Within r²SCAN, the (0001) surface of Pu2TaRh9 (space group P-3m1) (20.4 Å film) is found to have a mean distance to the nearest neighbour of 2.729 Å, a distance between the film's outermost nuclei of 18.43 Å and a shortest distance between two atoms of 2.661 Å.
Within HSE06, the (010) surface of LuO2 (space group C2/m) (3.6 Å film) is found to have a mean distance to the nearest neighbour of 1.860 Å, a distance between the film's outermost nuclei of 1.968 Å and a shortest distance between two atoms of 1.453 Å.
the D023 zirconium trialuminide(100) surface (6.0 Å thin film) was studied in r²SCAN, where its mean distance to the nearest neighbour equals 2.825 Å, its distance between the film's outermost nuclei equals 4.237 Å and its shortest distance between two atoms equals 2.783 Å.
The (100) surface of CaPdBi (space group Pnma) (14.8 Å film) was studied in r²SCAN, where its mean distance to the nearest neighbour equals 2.845 Å, its distance between the film's outermost nuclei equals 14.71 Å and its shortest distance between two atoms equals 2.695 Å.
The (101) surface of Mg5Pd (space group P4/mmm) (12.4 Å film) was studied in r²SCAN, where its mean distance to the nearest neighbour equals 2.876 Å, its distance between the film's outermost nuclei equals 11.76 Å and its shortest distance between two atoms equals 2.626 Å.
Within r²SCAN, the Mo<sub>3</sub>IrPt<sub>2</sub>(100) surface (space group P2/m) (14.6 Å thin film) is found to have a mean distance to the nearest neighbour of 2.699 Å, a distance between the film's outermost nuclei of 12.87 Å and a shortest distance between two atoms of 2.645 Å.
Within r²SCAN, the (110) facet of strontium hexaboride (SrB<sub>6</sub>) (space group Pm-3m) (5.9 Å thin film) is found to have a mean distance to the nearest neighbour of 1.855 Å, a distance between the film's outermost nuclei of 4.629 Å and a shortest distance between two atoms of 1.625 Å.
A (110) film of Sr<sub>2</sub>CaMg<sub>3</sub> (thickness ≈ 9 Å, indices referred to the ordered cell, Na substituted for the outermost Ca) was studied in PBEsol, where its mean distance to the nearest neighbour equals 3.392 Å, its height between the outermost atoms equals 5.775 Å and its distance from a replaced site to the nearest atom of the rest of the film equals 3.357 Å.
The (100) surface of IrPt (space group P4/nmm) (5.5 Å film) was studied in r²SCAN, where its mean distance to the nearest neighbour equals 2.534 Å, its distance between the film's outermost nuclei equals 3.901 Å and its shortest distance between two atoms equals 2.476 Å.
The (311) facet of tantalum metal (Ta) (space group Im-3m) (4.5 Å thin film) was studied in r²SCAN, where its mean distance to the nearest neighbour equals 2.605 Å, its distance between the film's outermost nuclei equals 3.455 Å and its shortest distance between two atoms equals 2.587 Å.
The (11-20) surface of Mg2YAs2 (space group P-3m1) (10.7 Å film) was studied in r²SCAN, where its mean distance to the nearest neighbour equals 2.677 Å, its distance between the film's outermost nuclei equals 8.850 Å and its shortest distance between two atoms equals 2.580 Å.
the RbSnCl<sub>2</sub>I(110) surface (space group P2<sub>1</sub>/m) (9.2 Å thin film) was studied in r²SCAN, where its mean distance to the nearest neighbour equals 2.744 Å, its distance between the film's outermost nuclei equals 8.108 Å and its shortest distance between two atoms equals 2.472 Å.